Calculated properties

Q: What does r²SCAN+rVV10 give for an unsupported 7-cation-layer (010) slab cleaved from ferroelectric o-Hf0.5Zr0.5O2 (Pca21) (polar axis: c, ordering: alternate Hf and Zr planes, adsorbates: none) (remark: not checked against measurements)?
A: The surface stress along the cell's 5.06 Å edge (positive if tensile) is 0.11 N/m, the surface stress perpendicular to the cell's 5.06 Å edge (positive if tensile) is 3.29 N/m and the magnitude of the shear surface stress along the cell's 5.06 Å edge is 3.40 N/m.

Q: What does r²SCAN+rVV10 give for a free-standing (100) film of 6 cation layers cut from polar orthorhombic (Pca21) ZrO2 (polar axis c, with 4 H2O taken up on each face per 26 Å² cell) (remark: not checked against measurements)?
A: The surface stress along the cell's 5.06 Å edge (positive if tensile) is -0.41 N/m, the surface stress perpendicular to the cell's 5.06 Å edge (positive if tensile) is -1.46 N/m and the magnitude of the shear surface stress along the cell's 5.06 Å edge is 0.21 N/m.